Task: estimate the HSE06 hybrid DFT result for an Al_Si-Si_N pair in β-Si3N4 (charge +1, spin 1/2, on the N site with 3 Si at a mean 1.73 Å, about C1 symmetry, nucleus: N with 2 Si at 1.70 to 1.71 Å and 1 Al at 1.78 Å, 2.94 Å from the atom with the most spin) (remark: this charge is never the stable one).
Answer: isotropic part of the nitrogen-14 hyperfine tensor 23.4 MHz, ¹⁴N dipolar HFCC A_dip (A∥ = A_iso + 2A_dip) 4.12 MHz, site spin magnetisation (Voronoi-cell integration) 0.082 electrons, net s-electron spin within the atom's projector augmented-wave sphere 0.009 electrons and net p-electron spin within the atom's projector augmented-wave sphere 0.053 electrons